Simulation summary

According to r2SCAN+rVV10, a surface Pt atom (bonded to H and 9 Pt; level with the adsorbate-free surface's top heavy atom; one of 3 alike) beside the adsorbed product of the step Et* → CH2=CH2* + H* (earlier: Et is adsorbed alone) on pristine platinum (111) substrate (coverage 0.94 per nm²) (remark: the program warned about the relaxation's electronic state; the product may have lower forms) has a platinum–hydrogen bond length of 1.85 Å, a shortest Pt–Pt bond of 2.74 Å and a longest Pt-Pt bond distance of 2.85 Å.